We ran PBEsol on rhombohedral BaPdAlIn [R3m] (in the BaPdZnIn lattice) and found that its lowest Γ-point phonon frequency excluding acoustic modes (imaginary reported as negative) is 74.20 1/cm.
When tetragonal Ca4BiTe2Br [I4/mmm] (under an applied pressure of 2 GPa) is calculated with MACE-MPA-0 (machine-learned potential), the lowest Γ-point phonon frequency excluding acoustic modes (imaginary reported as negative) is 56.04 1/cm.
We ran HSE06 on tetragonal BaScPt2Zn [I-4m2] and found that its lowest Γ-point phonon frequency excluding acoustic modes (imaginary reported as negative) is 82.71 1/cm.
When hexagonal Mg2PtSn [P6_3/mmc] is calculated with SevenNet-0 (machine-learned potential), the lowest Γ-point phonon frequency excluding acoustic modes (imaginary reported as negative) is 52.55 1/cm.
When orthorhombic SrAg2PbGe [Imm2] (in the SrAg2GaGe lattice) is calculated with PBEsol, the lowest Γ-point phonon frequency excluding acoustic modes (imaginary reported as negative) is 50.11 1/cm.
We ran LDA on galena (PbS) (biaxial ε_∥ = +2%, (111) plane) and found that its lowest Γ-point phonon frequency excluding acoustic modes (imaginary reported as negative) is 57.72 1/cm.
We ran PBEsol on CsAg2F3 [Immm] and found that its lowest Γ-point phonon frequency excluding acoustic modes (imaginary reported as negative) is 36.05 1/cm.
We ran PET-OMAD-S+D3(BJ) (machine-learned potential) on orthorhombic N2O [Pnma] (under an applied pressure of 4 GPa) and found that its lowest Γ-point phonon frequency excluding acoustic modes (imaginary reported as negative) is 55.64 1/cm.
We ran PBEsol on tetragonal Hf3AuCu2 [P4/mmm] and found that its lowest Γ-point phonon frequency excluding acoustic modes (imaginary reported as negative) is 52.96 1/cm.
We ran PBEsol on CsNO3 [Pmmn] (+1% biaxial strain in the (100) plane) and found that its lowest Γ-point phonon frequency excluding acoustic modes (imaginary reported as negative) is 39.69 1/cm, its mean clamped-ion dielectric constant is 2.512 and its isotropically averaged refractive index n(λ → ∞) is 1.585. Experimentally, unstrained CsNO3 (hexagonal, P31) has a refractive index of 1.55.
When tetragonal Cu2ZnSnS4 [P-42m] is calculated with PET-OMAD-S (machine-learned potential), the lowest Γ-point phonon frequency excluding acoustic modes (imaginary reported as negative) is 66.78 1/cm.
When rhombohedral ThNF [R-3m] is calculated with r²SCAN, the lowest Γ-point phonon frequency excluding acoustic modes (imaginary reported as negative) is 99.24 1/cm.
When D019 Fe3Sn [P6_3/mmc] is calculated with SevenNet-0 (machine-learned potential), the lowest Γ-point phonon frequency excluding acoustic modes (imaginary reported as negative) is 71.37 1/cm.
We ran PBEsol on trigonal BaBeSbH [P3m1] (in the SrBeSbH lattice) and found that its lowest Γ-point phonon frequency excluding acoustic modes (imaginary reported as negative) is 132.5 1/cm, its mean clamped-ion dielectric constant is 11.09, its isotropically averaged refractive index n(λ → ∞) is 3.331 and its n_e − n_o is -0.245.
We ran HISS on orthorhombic ordered Ti0.5Hf0.5Ga0.5Al0.5 [Pmmm] and found that its lowest Γ-point phonon frequency excluding acoustic modes (imaginary reported as negative) is 150.4 1/cm.
When monoclinic ordered Ba1.5Sr1.5OSe2 [C2] is calculated with MACE-MPA-0+D3(BJ) (machine-learned potential), the lowest Γ-point phonon frequency excluding acoustic modes (imaginary reported as negative) is -85.57 1/cm.